Calculated properties

* o-hafnium oxide in Pca2₁, interstitial Al: DD-RSH-CAM (remark: a lower state may be missing; this method missed its lab check) transition level above valence band (-1/-3) 6.20 eV, transition level below conduction band (-1/-3) 0.92 eV